First-principles data

formula	system	method	remark	E_onset (O K-edge, σ = 0.25 Mb) [eV]	E_centroid (O K-edge XAS, 528–548 eV) [eV]	position of the 1st of 2 absorption peaks at the O K edge [eV]	absorption peak position E_peak at the O K edge (peak 2 of 2) [eV]
a-InGaZnO (In:Ga:Zn = 3:1:1)	O atom (neighbours Ga at 1.88 Å (which has 5 O), Zn at 1.95 Å (4 O), In at 2.11 Å (6 O); 2.21 Å from the defect) at an O vacancy (charge +2; the missing O was bonded to 1 In and 2 Ga; nearest metals Ga at 2.1 Å, Ga at 2.2 Å, In at 2.8 Å, In at 3.4 Å and In at 3.5 Å), 1 eV broadening, energy scale calibrated to ZnO's measured peak	r2SCAN with half a core hole	such values missed their lab check; a learned potential made the glass	531.96	538.70	533.7	539.5
amorphous InGaZnO4 (cooled at 3 K/ps)	O atom (neighbours Ga at 1.87 Å (which has 4 O), Zn at 2.09 Å (4 O), In at 2.15 Å (5 O), In at 2.27 Å (6 O); 2.25 Å from the defect) at an O vacancy (charge +2; the missing O was bonded to 2 In, 1 Ga and 1 Zn; nearest metals In at 2.0 Å, Zn at 2.1 Å, Ga at 2.3 Å, In at 2.8 Å and In at 2.8 Å), 1 eV broadening, energy scale calibrated to ZnO's measured peak	LAK with a full core hole on r2SCAN geometries	such values missed their lab check; a learned potential made the glass; includes a lasting rearrangement of the glass	532.10	538.42	535.0	538.5